Computed values

compound, space group, functional, DOS at the Fermi level [per eV per atom]
Ti4CrGe3, "I4/mcm, tetragonal", r²SCAN, 0.56